Simulation summary

Co substituting for Si at the asymmetric 61.9° grain boundary (1 -5 5)/(-7 -1 1) (Σ17) in fluorite CoSi2, lowest-energy candidate structure, antisites per unit area: 3.96 nm⁻² by r2SCAN meta-GGA (remark: not checked against measurements; may depend on the cell's size) => average ΔE_seg per antisite with respect to substitution in bulk CoSi2 (negative values favor segregation) -1.35 eV
Al substituting for Co at the coincidence interface of Si-terminated CoSi2(111) with Ta-terminated WC-type TaN(0001), 1 solute per 0.86 nm², 7:12 surface unit cell match, twist angle 10.9°, TaN strain -2.2% and -2.2% by RPBE (remark: not checked against measurements; an idealized interface, with no sites tried inside the TaN) => lowest segregation energy, referenced to a substitutional site in bulk CoSi2 (negative values favour segregation) -1.06 eV